1. gas-phase reaction GeH3(NiPr2) → GeH3 + NiPr2: PBE0-D3(BJ) d(Ge-N) to the leaving ligand in the reactant 1.830 Å, total WMBO to the leaving ligand 0.90, compliance-based force constant of the bond that breaks 332 N/m, Bader charge of the leaving ligand in the reactant -0.52 e, electronic dissociation energy with fragments kept at their geometries in the reactant 306 kJ mol⁻¹